DFT results

[r²SCAN+rVV10] Cs3RbTl2Br6 (C2/m): atomic volume = 41.8 Å³/atom
[r²SCAN+rVV10] Ag5BiTe4 (No. 59): atomic volume = 25.9 Å³/atom
[r²SCAN+rVV10] SrLa3Te4 (Cmmm): atomic volume = 34.3 Å³/atom
[DFT-r2SCAN] ScZn11 (I41/amd): atomic volume = 14.9 Å³/atom
[DFT-r2SCAN] Ba3IrIn (P21/c): atomic volume = 39.4 Å³/atom
[DFT-r2SCAN] BaSr4Ag (No. 11): atomic volume = 51.3 Å³/atom
[DFT-r2SCAN] Li2YPuO6 (No. 148): atomic volume = 12.4 Å³/atom
[DFT-r2SCAN] Li2RuO4 (No. 91): atomic volume = 10.4 Å³/atom
[DFT-r2SCAN] HfTi2Co4As4 (No. 6): atomic volume = 14.8 Å³/atom
[DFT-r2SCAN] Ba2Mg3GaSn4 (P-4m2): atomic volume = 28.8 Å³/atom
[DFT-r2SCAN] ScZrFe2Si2C (No. 8): atomic volume = 13.6 Å³/atom
[DFT-r2SCAN] RhPd3Sb2 (No. 72): atomic volume = 17.8 Å³/atom